Calculated properties

r2SCAN run on Pd₉Ag₂Au [No. 123] finished: DOS at E_F = 1.12 per eV per atom